First-principles data

LaIrGa (space group Pnma); r2SCAN; electron occupation of the 4s subshell per gallium atom 1.2; occupied Ga 4s band centre relative to EF -6.55 eV; electron occupation of the 4p subshell per gallium atom 2.0; occupied Ga 4p band centre relative to EF -2.91 eV
SrLaTiO₄ (space group Aem2); r2SCAN+U; electron occupation of the 5d subshell per lanthanum atom 1.2; DOS-weighted average of E − E_VBM over occupied La 5d states -5.24 eV; electron occupation of the 4f subshell per lanthanum atom 0.2; DOS-weighted average of E − E_VBM over occupied La 4f states -4.38 eV; electron occupation of the 3d subshell per titanium atom 2.2; DOS-weighted average of E − E_VBM over occupied Ti 3d states -3.85 eV